Simulation summary

Within optB88-vdW, ordered Hf$_{0.5}$Ti$_{0.5}$N (space group C2, no. 5) is found to have an electronic density of states near the Fermi level (within about 0.4 eV) of 0.397 states/eV per atom. ScCsCl$_3$ (space group P6$_3$/mmc, no. 194) was studied in GGA-PBE, where its electronic density of states near the Fermi level (within about 0.4 eV) equals 0.367 states/eV per atom. Sc substituting for Zr in ZrTi3Si4 (space group Pm) (under -2.4% of biaxial strain in the (100) plane (on the ordered crystal's own axes), 1 in 4) was studied in r²SCAN+D3(BJ), where its electronic density of states near the Fermi level (within about 0.4 eV) equals 0.362 states/eV per atom. Within r²SCAN, the point defect $\mathrm{S_{N}}$ in InCa$_2$N (space group P2$_1$/m, no. 11) (1 in 8) is found to have an electronic density of states near the Fermi level (within about 0.4 eV) of 0.220 states/eV per atom.